Calculated properties

- CaMg7Al5 (Imm2): r²SCAN mean Bader basin volume (Ca) 16.4 Å³, mean Bader basin volume (Mg) 9.8 Å³, mean Bader basin volume (Al) 36.2 Å³
- Tl2CdSnS4 (I-42m): r2SCAN+rVV10 mean Bader basin volume (Tl) 26.8 Å³, mean Bader basin volume (Cd) 19.1 Å³, mean Bader basin volume (Sn) 17.4 Å³, mean Bader basin volume (S) 28.1 Å³